Calculations on Cd₄Te₃S in #115 with r2SCAN+rVV10 yield a volume of 31.9 Å³ per atom.
Calculations on HgNi₃O₆ in #12 with r2SCAN meta-GGA (remark: the magnetic order is undecided) yield a max. atomic moment of 0.85 μ_B, a saturation magnetization of 0.00 T, an abs(P(E_F)) of 100 % and a magnetic energy difference ΔE = E_other − E_FM (lowest-energy other order) of -3 meV per magnetic atom.
Calculations on Sc₄Te₄Se in #12 with r2SCAN+rVV10 yield a lowest E_f (antisite pair) of 0.95 eV.
With r2SCAN meta-GGA, we obtain for Cu₂CdSnTeSe₃ in #8 a volume of 25.9 Å³ per atom.
Calculations on the (013) surface of Y₂Rh₂In in #71 with r2SCAN meta-GGA yield an electron work function of 3.46 eV.
With r2SCAN meta-GGA, we obtain for the (111) surface of pyrochlore In₂Ir₂O₇ (remark: on the second side of (111), with the saddle 0.22 eV below the gas) a r2SCAN activation energy for H₂ dissociation from the gas phase of 0 eV.
With r2SCAN meta-GGA, we obtain for melilite-type Sr₂MnGe₂OS₆ a total magnetic moment per atom of 0.00 μB/atom.
Calculations on the (001) surface of Zr4NbC4 in I4/m with r2SCAN meta-GGA yield an electron work function of 3.51 eV.